Computed values

Zr2Zn3In3 (Pmmm) by r2SCAN meta-GGA -> nearest-neighbour Zn–In distance 2.91 Å, shortest Zn–Zn distance 2.92 Å, nearest-neighbour Zr–Zn distance 2.97 Å, shortest In–In distance 3.00 Å
Mg2Ag2Zn3 (C2/m) by r2SCAN meta-GGA -> shortest Zn–Zn distance 2.51 Å, nearest-neighbour Ag–Zn distance 2.63 Å, nearest-neighbour Mg–Ag distance 2.78 Å
WRh2Cu (Pmmn) by r2SCAN meta-GGA -> nearest-neighbour W–Rh distance 2.60 Å, nearest-neighbour Rh–Cu distance 2.64 Å
ScCoPdZn (F-43m) by r2SCAN meta-GGA -> nearest-neighbour Co–Zn distance 2.68 Å, nearest-neighbour Sc–Co distance 2.68 Å, nearest-neighbour Sc–Pd distance 2.68 Å
HfIrCu (Cmcm) by r2SCAN meta-GGA -> shortest Cu–Cu distance 2.53 Å, nearest-neighbour Ir–Cu distance 2.61 Å, nearest-neighbour Hf–Ir distance 2.71 Å
Cs2TiO3 (Cmcm) by r2SCAN meta-GGA -> nearest-neighbour Ti–O distance 1.77 Å, nearest-neighbour Cs–O distance 2.94 Å
SrGa2S4 (I422) by r2SCAN meta-GGA -> nearest-neighbour Ga–S distance 2.29 Å, nearest-neighbour Sr–S distance 3.16 Å
Y3Ru3Zn (Cmcm) by r2SCAN meta-GGA -> shortest Ru–Ru distance 2.43 Å, nearest-neighbour Ru–Zn distance 2.60 Å, nearest-neighbour Y–Ru distance 2.89 Å
ZnGaF6 (R-3) by r2SCAN meta-GGA -> nearest-neighbour Ga–F distance 1.89 Å, nearest-neighbour Zn–F distance 1.94 Å
TiCu2P2 (P63/mmc) by r2SCAN meta-GGA -> nearest-neighbour Cu–P distance 2.26 Å, nearest-neighbour Ti–P distance 2.59 Å
RaGaH5 (P21) by r2SCAN meta-GGA -> nearest-neighbour Ga–H distance 1.56 Å, shortest H–H distance 2.65 Å, nearest-neighbour Ra–H distance 2.80 Å
Rh6IrCu (P4/mmm) by r2SCAN meta-GGA -> nearest-neighbour Rh–Ir distance 2.67 Å, shortest Rh–Rh distance 2.67 Å, nearest-neighbour Rh–Cu distance 2.68 Å
Y3Ag2 (I4/mmm) by r2SCAN meta-GGA -> nearest-neighbour Y–Ag distance 3.13 Å
CaYSbO (P4/nmm) by r2SCAN meta-GGA -> nearest-neighbour Ca–O distance 2.35 Å, nearest-neighbour Y–O distance 2.35 Å, nearest-neighbour Sb–O distance 3.17 Å
Y6SnTe3Se2 (C2/m) by r²SCAN+rVV10 -> nearest-neighbour Y–Se distance 2.89 Å, nearest-neighbour Y–Sn distance 2.96 Å, nearest-neighbour Y–Te distance 3.09 Å
Gd5In3O (I4/mcm) by r2SCAN meta-GGA -> nearest-neighbour Gd–O distance 2.25 Å, shortest In–In distance 3.07 Å, nearest-neighbour Gd–In distance 3.21 Å
Mg2CuAu4 (I4/mmm) by r2SCAN meta-GGA -> nearest-neighbour Cu–Au distance 2.78 Å, nearest-neighbour Mg–Au distance 2.78 Å
Cu(SeO2)2(AsF6)2 (C2) by r2SCAN meta-GGA -> nearest-neighbour Se–O distance 1.59 Å, nearest-neighbour As–F distance 1.71 Å, nearest-neighbour Cu–O distance 1.90 Å
CeCmPo6 (Amm2) by r²SCAN+rVV10 -> shortest Po–Po distance 3.21 Å, Cm–Po nearest-neighbor distance 3.33 Å, nearest-neighbour Ce–Po distance 3.34 Å
Tl2InPuCl6 (P21/c) by r²SCAN+U -> nearest-neighbour Pu–Cl distance 2.72 Å, nearest-neighbour In–Cl distance 3.14 Å, nearest-neighbour Tl–Cl distance 3.14 Å
Y3NiAl5 (P-62m) by r2SCAN meta-GGA -> nearest-neighbour Ni–Al distance 2.67 Å, shortest Al–Al distance 2.76 Å, nearest-neighbour Y–Ni distance 2.80 Å
Rb2InVBr6 (I4/m) by r²SCAN+U+rVV10 -> nearest-neighbour V–Br distance 2.63 Å, nearest-neighbour In–Br distance 2.85 Å, nearest-neighbour Rb–Br distance 3.44 Å
Ta4V3 (P6/mmm) by r2SCAN meta-GGA -> shortest V–V distance 2.48 Å, shortest Ta–Ta distance 2.57 Å
Cs2NaNbI6 (Fm-3m) by r²SCAN+rVV10 -> nearest-neighbour Nb–I distance 2.85 Å, nearest-neighbour Na–I distance 3.07 Å, nearest-neighbour Cs–I distance 4.18 Å